First-principles data

Within MACE-MPA-0 (machine-learned potential), WMo7N8 (Cm) (at 3 GPa) (remark: doubtful) is found to have a mean atomic volume of 9.9 A^3/atom. KMgAs (P4/nmm) was studied in PBEsol, where its bulk modulus equals 29 GPa.